Ba2Fe2OS2F2 (I4/mmm), at 300 K by DFT (r2SCAN) → heat-carrier mean free path (median) 19 nm, median group velocity of heat-carrying phonons 2.4 km s⁻¹, median relaxation time τ of the heat carriers 8.8 ps
monoclinic Sr5As2P6 (C2/m), 300 K by r2SCAN+rVV10 → heat-carrier mean free path (median) 44 nm, median group velocity of heat-carrying phonons 2.4 km s⁻¹, median relaxation time τ of the heat carriers 15 ps
SrLaAsTe (R3m), at 600 K by r2SCAN+rVV10 → heat-carrier mean free path (median) 16 nm, median group velocity of heat-carrying phonons 1.8 km s⁻¹, median relaxation time τ of the heat carriers 8.0 ps
orthorhombic Ca2MgBiSb (Cmc21), 300 K by r2SCAN+rVV10 → heat-carrier mean free path (median) 31 nm, median group velocity of heat-carrying phonons 2.0 km s⁻¹, median relaxation time τ of the heat carriers 13 ps
trigonal NiRhAsO6 (P-31c), 600 K by r2SCAN+U → heat-carrier mean free path (median) 21 nm, median group velocity of heat-carrying phonons 3.5 km s⁻¹, median relaxation time τ of the heat carriers 5.4 ps
monoclinic SrTeO3 (P21/c), 300 K by DFT (r2SCAN) → heat-carrier mean free path (median) 20 nm, median group velocity of heat-carrying phonons 2.2 km s⁻¹, median relaxation time τ of the heat carriers 7.9 ps
hexagonal WMoSe3S (P-6m2), 300 K by r2SCAN+rVV10 → heat-carrier mean free path (median) 190 nm, median group velocity of heat-carrying phonons 2.8 km s⁻¹, median relaxation time τ of the heat carriers 53 ps
cubic TbS (Fm-3m), 600 K by DFT (r2SCAN) → heat-carrier mean free path (median) 220 nm, median group velocity of heat-carrying phonons 2.9 km s⁻¹, median relaxation time τ of the heat carriers 70 ps
D019 MoIr3, 300 K by DFT (r2SCAN) → heat-carrier mean free path (median) 33 nm, median group velocity of heat-carrying phonons 2.2 km s⁻¹, median relaxation time τ of the heat carriers 19 ps
tetragonal Sr3Fe2O4Cl2 (I4/mmm), 300 K by r2SCAN+U → heat-carrier mean free path (median) 6.7 nm, median group velocity of heat-carrying phonons 2.7 km s⁻¹, median relaxation time τ of the heat carriers 3.1 ps
CuMnTe4O10 (P42/nbc), at 300 K by r2SCAN+U → heat-carrier mean free path (median) 24 nm, median group velocity of heat-carrying phonons 2.1 km s⁻¹, median relaxation time τ of the heat carriers 8.0 ps
monoclinic KPrSiS4 (P21), 300 K by r2SCAN+rVV10 → heat-carrier mean free path (median) 15 nm, median group velocity of heat-carrying phonons 2.0 km s⁻¹, median relaxation time τ of the heat carriers 6.6 ps
kappa-Zr9Mo4O3, 600 K by DFT (r2SCAN) → heat-carrier mean free path (median) 31 nm, median group velocity of heat-carrying phonons 2.9 km s⁻¹, median relaxation time τ of the heat carriers 9.8 ps
monoclinic YPaS4 (C2/m), 600 K by r2SCAN+rVV10 → heat-carrier mean free path (median) 26 nm, median group velocity of heat-carrying phonons 2.7 km s⁻¹, median relaxation time τ of the heat carriers 10 ps
hexagonal La3AgSiSe7 (P63), 300 K by DFT (r2SCAN) → heat-carrier mean free path (median) 23 nm, median group velocity of heat-carrying phonons 1.9 km s⁻¹, median relaxation time τ of the heat carriers 12 ps
trigonal Al2WO6 (P-31m), 300 K by DFT (r2SCAN) → heat-carrier mean free path (median) 66 nm, median group velocity of heat-carrying phonons 4.4 km s⁻¹, median relaxation time τ of the heat carriers 13 ps
rhombohedral NiGaF6 (R-3), 600 K by r2SCAN+U → heat-carrier mean free path (median) 9.7 nm, median group velocity of heat-carrying phonons 3.4 km s⁻¹, median relaxation time τ of the heat carriers 2.7 ps
Sr3MnAs3 (Pnma), at 300 K by r2SCAN+rVV10 → heat-carrier mean free path (median) 14 nm, median group velocity of heat-carrying phonons 1.9 km s⁻¹, median relaxation time τ of the heat carriers 7.9 ps
trigonal BaPdRhO6 (P312), 600 K by DFT (r2SCAN) → heat-carrier mean free path (median) 5.6 nm, median group velocity of heat-carrying phonons 2.6 km s⁻¹, median relaxation time τ of the heat carriers 2.6 ps
Gd2S3-type Sc2O3, 300 K by DFT (r2SCAN) → heat-carrier mean free path (median) 3.5 nm, median group velocity of heat-carrying phonons 3.6 km s⁻¹, median relaxation time τ of the heat carriers 0.93 ps
monoclinic MgBe2Te3 (Cc), 600 K by r2SCAN+rVV10 → heat-carrier mean free path (median) 52 nm, median group velocity of heat-carrying phonons 2.1 km s⁻¹, median relaxation time τ of the heat carriers 23 ps
monoclinic Ba2FeO4 (P21/c), 300 K by r2SCAN+U → heat-carrier mean free path (median) 11 nm, median group velocity of heat-carrying phonons 2.0 km s⁻¹, median relaxation time τ of the heat carriers 4.4 ps
tetragonal MgCdSi2As4 (I-4), 300 K by DFT (r2SCAN) → heat-carrier mean free path (median) 270 nm, median group velocity of heat-carrying phonons 2.5 km s⁻¹, median relaxation time τ of the heat carriers 87 ps
stannite CuZn2GaSe4 (I-42m), at 300 K by DFT (r2SCAN) → heat-carrier mean free path (median) 140 nm, median group velocity of heat-carrying phonons 2.3 km s⁻¹, median relaxation time τ of the heat carriers 59 ps
cubic MgNbOsAl (F-43m), 300 K by DFT (r2SCAN) → heat-carrier mean free path (median) 45 nm, median group velocity of heat-carrying phonons 2.8 km s⁻¹, median relaxation time τ of the heat carriers 14 ps
monoclinic PdSeO3 (P21/m), 300 K by r2SCAN+rVV10 → heat-carrier mean free path (median) 39 nm, median group velocity of heat-carrying phonons 2.1 km s⁻¹, median relaxation time τ of the heat carriers 16 ps
ZnS (P3m1), at 600 K by DFT (r2SCAN) → heat-carrier mean free path (median) 130 nm, median group velocity of heat-carrying phonons 2.8 km s⁻¹, median relaxation time τ of the heat carriers 45 ps
Sr6N2Te3 (R-3c), at 600 K by r2SCAN+rVV10 → heat-carrier mean free path (median) 11 nm, median group velocity of heat-carrying phonons 2.2 km s⁻¹, median relaxation time τ of the heat carriers 4.4 ps
LiSr2NH2 (Pnma), at 300 K by DFT (r2SCAN) → heat-carrier mean free path (median) 34 nm, median group velocity of heat-carrying phonons 2.5 km s⁻¹, median relaxation time τ of the heat carriers 12 ps
monoclinic SmSnF7 (P21/c), 600 K by DFT (r2SCAN) → heat-carrier mean free path (median) 10 nm, median group velocity of heat-carrying phonons 2.7 km s⁻¹, median relaxation time τ of the heat carriers 3.8 ps
monoclinic Sr5CaSe6 (C2/m), 600 K by r2SCAN+rVV10 → heat-carrier mean free path (median) 18 nm, median group velocity of heat-carrying phonons 2.2 km s⁻¹, median relaxation time τ of the heat carriers 8.0 ps
monoclinic KV5Se8 (Cm), 300 K by DFT (r2SCAN) → heat-carrier mean free path (median) 25 nm, median group velocity of heat-carrying phonons 2.2 km s⁻¹, median relaxation time τ of the heat carriers 10 ps